DD-RSH-CAM run on alpha-TeO2, Ba-for-Te substitution (Ba(Te)) finished: shortest Ba–O bond length, q = 0 = 2.51 angstrom, displacement of Ba from the lattice site in charge state 0 = 0.67 angstrom, shortest Ba–O bond length, q = -2 = 2.52 angstrom, displacement of Ba from the lattice site in charge state -2 = 0.67 angstrom